Compound & Symmetry & Case & Method & Remark & Result \\
\hline
Fe$_{2}$Sb$_{3}$ & R$\bar{3}$c & biaxial ε$_{∥}$ = +1.5%, (0001) plane & HSE06 & doubtful & average volume per atom 22.6 A^3/atom \\
Cs$_{2}$HgRb$_{2}$Sb$_{2}$ & R$\bar{3}$m & - & LDA & - & theoretical direct band gap 0.710 eV \\